| compound | space group | theory | computed lowest direct bandgap [eV] | computed band gap including spin-orbit coupling [eV] |
|---|---|---|---|---|
| TlCdBr3 | Pnma | HSE06 | 3.74 | 3.35 |